Calculated properties

## m-phase ZrO$_2$ (P21/c), uncompensated V_O site fraction 4.69%, stress-free, Zr32O61 cell
r²SCAN+rVV10 results
effective coordination number of Zr: 6.4
mean bond length of Zr: 2.139 Å
effective coordination number of O: 3.4
mean bond length of O: 2.140 Å

## perovskite-type SrTiO$_3$ in which zirconium replaces 1 of the titanium atoms in 4 formula units, (110) film at +2% biaxial strain, space group P1
r²SCAN+rVV10 results
remark: not checked against measurements; for one orientation of the dopants
effective coordination number of Zr: 6
largest displacement of Zr from its ideal site: 0.05 Å
mean bond length of Ti: 1.948 Å
shortest bond of Ti: 1.844 Å
effective coordination number of Ti: 5.4
largest displacement of Ti from its ideal site: 0.17 Å

## Pbca-ZrO$_2$ (antipolar orthorhombic polymorph), clamped to the polar phase's (001) plane at +2% biaxial strain, in its own lowest orientation
r²SCAN+rVV10 results
effective coordination number of Zr: 6.8
mean bond length of Zr: 2.163 Å
effective coordination number of O: 3.4
mean bond length of O: 2.161 Å

## RP-type layered perovskite Sr$_3$Zr$_2$O$_7$, (001) film at 0% biaxial strain, space group Cmc21
r²SCAN+rVV10 results
remark: not checked against measurements
effective coordination number of Zr: 6
largest displacement of Zr from its ideal site: 0.07 Å
largest displacement of O from its ideal site: 0.46 Å

## N-doped tetragonal (P42/nmc) ZrO$_2$ with N on 3.12% of anion sites and charge-compensating O vacancies on 1.56% of O sites, clamped to the polar phase's (111) plane at +2% biaxial strain, in its own lowest orientation, Zr32O61N2 cell
r²SCAN+rVV10 results
remark: the tetragonal cell is distorted, and is tetragonal only on average
effective coordination number of Zr: 6.4
mean bond length of Zr: 2.150 Å
effective coordination number of O: 3.3
mean bond length of O: 2.151 Å
effective coordination number of N: 3.9
mean bond length of N: 2.184 Å

## undoped tetragonal ZrO$_2$ (P42/nmc) with charge-uncompensated vacancies on 1.56% of O sites, clamped to the polar phase's (001) plane at -2% biaxial strain, in its own lowest orientation, Zr32O63 cell
r²SCAN+rVV10 results
effective coordination number of Zr: 6.8
mean bond length of Zr: 2.149 Å
effective coordination number of O: 3.4
mean bond length of O: 2.149 Å

## rutile cell of 8 TiO$_2$ formula units in which zirconium replaces 3 of the titanium atoms, one quasi-random cell, stress-free, space group Cm
r²SCAN+rVV10 results
remark: not checked against measurements
effective coordination number of Zr: 5.9
largest displacement of Zr from its ideal site: 0.16 Å
largest displacement of O from its ideal site: 0.17 Å

## m-phase ZrO$_2$ (P21/c), uncompensated V_O site fraction 3.12%, clamped to the polar phase's (111) plane at +2% biaxial strain, in its own lowest orientation, Zr32O62 cell
r²SCAN+rVV10 results
effective coordination number of Zr: 6.5
mean bond length of Zr: 2.139 Å
effective coordination number of O: 3.4
mean bond length of O: 2.136 Å

## perovskite compound SrZrO$_3$, (001) film at -3% biaxial strain, space group P21/m
r²SCAN+rVV10 results
remark: not checked against measurements
effective coordination number of Zr: 5.9
largest displacement of Zr from its ideal site: 0.00 Å
largest displacement of O from its ideal site: 0.53 Å

## N-doped antipolar Pbca ZrO$_2$ (6.25% of anion sites) with charge-compensating vacancies on 3.12% of the O sites, stress-free, Zr32O58N4 cell
r²SCAN+rVV10 results
effective coordination number of Zr: 6.6
mean bond length of Zr: 2.149 Å
effective coordination number of O: 3.4
mean bond length of O: 2.147 Å
effective coordination number of N: 3.8
mean bond length of N: 2.159 Å

## non-polar orthorhombic (Pbcn) HfO2 with Zr on 25% of the cation sites, with the dopants filling adjacent cation planes in turn, normal to the polar phase's b axis, stress-free, Hf24Zr8O64 cell
r²SCAN+rVV10 results
effective coordination number of Zr: 5.8
mean bond length of Zr: 2.098 Å
effective coordination number of Hf: 5.8
mean bond length of Hf: 2.081 Å
effective coordination number of O: 2.9
mean bond length of O: 2.085 Å

## TiO$_2$/ZrO$_2$ superlattice (rutile phase, (101) stacking), 2 and 1 cation planes in turn, stress-free, space group P21/c
r²SCAN+rVV10 results
remark: not checked against measurements; the rutile cell can't hold a distortion that may lower it
effective coordination number of Zr: 6
largest displacement of Zr from its ideal site: 0.00 Å
largest displacement of O from its ideal site: 0.16 Å

## RP-type layered perovskite Sr$_2$ZrO$_4$, (001) film at 0% biaxial strain, space group P42/ncm
r²SCAN+rVV10 results
remark: not checked against measurements
effective coordination number of Zr: 6
largest displacement of Zr from its ideal site: 0.00 Å
largest displacement of O from its ideal site: 0.42 Å

## tetragonal (P42/nmc) ZrO2 with N on 3.12% of the anion sites and F on 3.12% of the anion sites, stress-free, Zr32O60N2F2 cell
r²SCAN+rVV10 results
effective coordination number of Zr: 6.6
mean bond length of Zr: 2.155 Å
effective coordination number of O: 3.3
mean bond length of O: 2.155 Å
effective coordination number of N: 3.8
mean bond length of N: 2.114 Å

## perovskite-type SrTiO$_3$ in which zirconium replaces 7 of the titanium atoms in 8 formula units, one quasi-random cell, stress-free, space group P-1
r²SCAN+rVV10 results
remark: not checked against measurements
effective coordination number of Zr: 6
largest displacement of Zr from its ideal site: 0.00 Å
mean bond length of Ti: 1.992 Å
shortest bond of Ti: 1.989 Å
effective coordination number of Ti: 6
largest displacement of Ti from its ideal site: 0.00 Å

## wurtzite Al$_{0.75}$Sc$_{0.25}$N co-doped with Ca (2.08% of cation sites) and Zr (2.08% of cation sites), stress-free, one quasi-random Al34Sc12ZrCaN48 cell
r²SCAN+rVV10 results
effective coordination number of Zr: 4.0
mean bond length of Zr: 2.075 Å
effective coordination number of N: 3.8
mean bond length of N: 1.937 Å

## perovskite compound CaZrO$_3$, (110) film at 0% biaxial strain, space group P-1
r²SCAN+rVV10 results
remark: not checked against measurements
effective coordination number of Zr: 6
largest displacement of Zr from its ideal site: 0.00 Å
largest displacement of O from its ideal site: 0.65 Å

## Ruddlesden-Popper Ba3Zr2O7, (001) film at 0% biaxial strain, space group I4/mmm
r²SCAN+rVV10 results
remark: not checked against measurements; functionals give different space groups
effective coordination number of Zr: 6
largest displacement of Zr from its ideal site: 0.04 Å
largest displacement of O from its ideal site: 0.05 Å

## perovskite CaTiO3 with 7 Zr for Ti in 8 formula units, one quasi-random cell, stress-free, space group P-1
r²SCAN+rVV10 results
remark: not checked against measurements
effective coordination number of Zr: 6
largest displacement of Zr from its ideal site: 0.00 Å
mean bond length of Ti: 1.992 Å
shortest bond of Ti: 1.987 Å
effective coordination number of Ti: 6
largest displacement of Ti from its ideal site: 0.00 Å

## TiO$_2$/ZrO$_2$ superlattice (rutile phase, (100) stacking), 2 and 2 cation planes in turn, stress-free, space group Pc
r²SCAN+rVV10 results
remark: not checked against measurements
effective coordination number of Zr: 6
largest displacement of Zr from its ideal site: 0.09 Å
largest displacement of O from its ideal site: 0.14 Å

## Ca+Zr co-substituted Al$_{0.75}$Sc$_{0.25}$N in the zinc blende structure (cation site fractions: Ca 4.17%, Zr 4.17%), stress-free, one quasi-random Al32Sc12Zr2Ca2N48 cell
r²SCAN+rVV10 results
effective coordination number of Zr: 4.0
mean bond length of Zr: 2.069 Å
effective coordination number of N: 3.8
mean bond length of N: 1.952 Å

## wurtzite Al$_{0.75}$Sc$_{0.25}$N co-doped with Mg (2.08% of cation sites) and Zr (2.08% of cation sites), stress-free, one quasi-random Al34Sc12ZrMgN48 cell
r²SCAN+rVV10 results
effective coordination number of Zr: 4.0
mean bond length of Zr: 2.073 Å
effective coordination number of N: 3.8
mean bond length of N: 1.935 Å

## RP-type layered perovskite Ca$_2$ZrO$_4$, (001) film at 0% biaxial strain, space group Pbca
r²SCAN+rVV10 results
remark: not checked against measurements
effective coordination number of Zr: 6
largest displacement of Zr from its ideal site: 0.00 Å
largest displacement of O from its ideal site: 0.64 Å

## Zr-substituted anatase TiO$_2$ (1 Zr on Ti sites per 8 formula units), stress-free, space group P-42m
r²SCAN+rVV10 results
remark: not checked against measurements
effective coordination number of Zr: 5.9
largest displacement of Zr from its ideal site: 0.00 Å
largest displacement of O from its ideal site: 0.12 Å

## antipolar orthorhombic (Pbca) HfO2 with Zr on 75% of the cation sites, with the dopants filling adjacent cation planes in turn, normal to the polar phase's c axis, stress-free, Zr24Hf8O64 cell
r²SCAN+rVV10 results
effective coordination number of Zr: 6.8
mean bond length of Zr: 2.149 Å
effective coordination number of Hf: 6.9
mean bond length of Hf: 2.137 Å
effective coordination number of O: 3.5
mean bond length of O: 2.144 Å

## perovskite-type SrTiO$_3$ in which zirconium replaces 1 of the titanium atoms in 4 formula units, (001) film clamped to the lattice of SrVO3, space group P4
r²SCAN+rVV10 results
remark: not checked against measurements; for one orientation of the dopants
effective coordination number of Zr: 5.9
largest displacement of Zr from its ideal site: 0.05 Å
mean bond length of Ti: 1.922 Å
shortest bond of Ti: 1.840 Å
effective coordination number of Ti: 5.6
largest displacement of Ti from its ideal site: 0.19 Å

## TiO$_2$/ZrO$_2$ superlattice (rutile phase, (001) stacking), 5 and 1 cation planes in turn, stress-free, space group Cmcm
r²SCAN+rVV10 results
remark: not checked against measurements; the rutile cell can't hold a distortion that may lower it
effective coordination number of Zr: 6
largest displacement of Zr from its ideal site: 0.00 Å
largest displacement of O from its ideal site: 0.12 Å

## Zr-doped t-HfO$_2$ (P42/nmc, 25% Zr on cation sites), stress-free, one quasi-random Hf24Zr8O64 cell
r²SCAN+rVV10 results
effective coordination number of Zr: 6.7
mean bond length of Zr: 2.153 Å
effective coordination number of Hf: 6.6
mean bond length of Hf: 2.141 Å
effective coordination number of O: 3.3
mean bond length of O: 2.144 Å